Simulation summary

HISS predicts that PtNO2F6 in Cmmm, No. 65 (at a pressure of 3 GPa) has a total magnetic moment per atom of 0.10 Bohr magnetons per atom.
rVV10 gives Sb3ScSe2S2Te2 in Cm, No. 8 a formation energy of -0.62 eV atom⁻¹.